{"formula": "InGaSeTe", "case": "neutral selenium vacancy in a sheet, supercell size: 36 atoms", "xc": "r2SCAN+rVV10", "remark": "doubtful", "electron affinity χ [eV]": 4.68}